Simulation summary

Formula & Case & Theory & Remark & Result \\
\hline
isolated neutral Pd–Cs atom pair & energy: CM frame, scattering: classical, potential: repulsive part, state: lowest found & scalar-relativistic MP2 & not checked against measurements & diffusion cross-section Q⁽¹⁾ at E = 100 eV 5.32 Å²; diffusion cross-section Q⁽¹⁾ at E = 300 eV 3.56 Å² \\
self-trapped holes (a peroxide at charge +2) in amorphous In-Ga oxide (In:Ga = 2:1) & on atoms within a few Å of an O site at the top of the valence band, originally bonded to In at 2.06 Å, In at 2.10 Å, In at 2.28 Å, Fermi level at the conduction band minimum, against the perfect film & r²SCAN & a learned potential made the glass; not checked against measurements, and a related check on crystals missed; one site in one model & formation energy in charge state +2 2.38 eV \\
dissociative ionization of gaseous TiClI into TiI + Cl⁺ + 2 e⁻ by electron impact & - & B2GP-PLYP-D3(BJ)//ωB97X-D3(BJ) & not checked against measurements & thermochemical onset at 0 K 17.94 eV \\
polar Pca2₁ phase of ZrO2 with 6.25 cat.% Sc and compensating vacancies on 1.56% of O sites & film orientation (001), biaxial strain -2%, alloy model: one Zr30Sc2O63 SQS, domain state: single, tensor axes: 1 = long axis, 3 = P direction from the fluorite reference & r²SCAN & not checked against measurements; functionals disagree widely & d33,eff of a clamped film along the film normal -1.32 pm/V \\
Bi single atom + V_S(top) in free-standing 1H-NbS2 monolayer & adsorbed state for incidence from below & rev-vdW-DF2 & - & q_Bader(Bi) 0.92 e; atomic moment of bismuth by Hirshfeld analysis 0.00 μB; net magnetic moment (spin) 0 μB; d_min(Bi–S) 2.63 Å; d_min(Bi–Nb) 3.10 Å \\
clean α-Al2O3(0001) & surface Al atom (bonded to 3 O, and to Cl of the adsorbate; 0.3 Å above the adsorbate-free surface's top heavy atom; one of 3 alike) beside intact adsorbed TaCl5, surface concentration Γ = 0.73 nm⁻² & r2SCAN ΔSCF on r2SCAN+rVV10 geometries & its lab check passed, but had no case like this & XPS chemical shift of Al 2p3/2 from the substrate component 0.23 eV; initial-state contribution to the substrate-referenced aluminum 2p3/2 binding-energy shift 0.06 eV; final-state contribution to the Al 2p3/2 core-level shift relative to the substrate peak 0.17 eV \\
N at the Cu/SiO2 coincidence phase boundary, (111) plane of Cu against the O-terminated (0001) plane of α-quartz SiO2 & solute coverage 1 atom per 0.66 nm², 4:1 coincidence cell, 0° rotation, SiO2 strained 2.8% and 2.8% & RPBE & not checked against measurements; an idealized interface, with no sites tried inside the SiO2 & segregation energy at the most stable site, relative to an interstitial site in bulk Cu (negative = favorable segregation) -0.33 eV \\
bare W(100) surface & one impact of a neutral 15 eV He atom, incidence: normal, impact parameters: 1.41 Å and 1.74 Å (two first-layer W atoms), slab temperature: 0 K, depth origin: topmost host atom, positive downward & r2SCAN molecular dynamics & one trajectory, not a mean & nearest-neighbor distance dNN of the projectile at 0.5 fs 3.52 Å; nearest-neighbor distance dNN of the projectile at 2.9 fs 2.93 Å; nearest-neighbor distance dNN of the projectile at 5.4 fs 2.38 Å; nearest-neighbor distance dNN of the projectile at 7.8 fs 1.90 Å; nearest-neighbor distance dNN of the projectile at 10.5 fs 1.55 Å; nearest-neighbor distance dNN of the projectile at 13.5 fs 1.53 Å \\
an isolated pair of neutral Br and Nb atoms & lowest electronic state found, relative to the separate atoms & scalar-relativistic CCSD(T) & not checked against measurements & interatomic potential energy U(r) at r = 0.4 Å 4208.1 eV; interatomic potential energy U(r) at r = 0.45 Å 3061.1 eV; interatomic potential energy U(r) at r = 0.5 Å 2225.3 eV; interatomic potential energy U(r) at r = 0.6 Å 1184.4 eV; interatomic potential energy U(r) at r = 0.7 Å 688.2 eV; interatomic potential energy U(r) at r = 0.8 Å 428.7 eV \\
gaseous trifluoroacetic acid (CF3COOH) & C atom (bonded to 3 F and C), isolated, in vacuum & RPBE ΔSCF on r2SCAN+rVV10 geometries & - & carbon 1s ionisation energy referred to the vacuum level and calibrated against one measured line 298.72 eV; C 1s BE shift from C with 4 bonded H neighbors in CH4 vapor 7.88 eV \\
carbon at the coincidence-lattice interface of rhodium (111) with the nitrogen-terminated (0001) face of WC-type TaN & most favorable segregation site, 1 solute per 1.00 nm², supercell with 16:13 surface cells, rotation angle 13.9°, in-plane strains in TaN of 1.5% and 1.5% & r²SCAN & an idealized interface, with no sites tried inside the TaN & closest C-Rh separation at the solute atom 1.96 Å; Bader charge of the C solute -0.52 e; Voronoi volume of the C solute 10.5 Å³ \\
amorphous InGaZnO4 (cooled at 3 K/ps) & In atom (bonded to 5 O; 3.28 Å from the defect) at an O vacancy holding two H (charge +2; as one H on metal and a hydroxyl; the missing O was bonded to 3 In and 1 Zn; nearest metals In at 2.1 Å, In at 2.1 Å, In at 2.6 Å, Zn at 2.7 Å and Ga at 3.2 Å) & HSE06 on r2SCAN geometries & such values missed their lab check, which had only other elements; a learned potential made the glass & C_Q(¹¹⁵In) -137 MHz \\
Si(001)-(2×1) surface covered with adsorbed hydrogen & band of the bend of GeH bonded to B, Ge and two Si (2 modes per cell) at the reacting site after the step BH3(g) + H* → BH2* + H2(g) (at a surface Ge atom next to Ge), simulation cell of 2.4 nm² & r2SCAN+rVV10 & the product may have lower forms & intensity-weighted band centre (harmonic) 547 cm^-1; harmonic wavenumber after deuteration (H → D) 394 cm^-1 \\
one Rh atom on free-standing pristine monolayer 1H-MoS2, at 4% biaxial tension & - & HSE06+rVV10 on r2SCAN+rVV10 geometries & the same calculation in r2SCAN+rVV10 missed its lab check & maximum binding energy over all sites, relative to the free atom (positive = bound) 2.85 eV; energy at the penetration transition state, referenced to the free atom -1.27 eV \\
surface reaction CH3NH2_ads → CH3NH_ads + H_ads on CoSi(100), Co/Si termination & - & harmonic transition-state theory on optB88-vdW//rev-vdW-DF2 & the same calculation in rev-vdW-DF2 missed its lab check on barriers & log10 k_fwd (s⁻¹) at 200 °C 1.6; log10 k_fwd (s⁻¹) at 300 °C 3.6; log10 k_fwd (s⁻¹) at 400 °C 4.9; base-10 logarithm of the per-site reverse rate constant in s⁻¹ at 300 °C and unit coverages 3.4; log10 of the reactive uptake coefficient per gas-surface collision at T = 300 °C -1.3 \\
gas-phase reaction SiH2Cl2 + H2O → SiH2Cl(OH) + HCl & - & transition-state theory on PBE0-D3(BJ) & not checked against measurements; the barrier from the reactants' complex may be much higher & log10 of the pseudo-first-order rate constant in s⁻¹ at 100 Pa of co-reactant and 200 °C -3.2; log10 of the pseudo-first-order rate constant in s⁻¹ at 100 Pa of co-reactant and 300 °C -2.2; log10 of the pseudo-first-order rate constant in s⁻¹ at 100 Pa of co-reactant and 400 °C -1.4 \\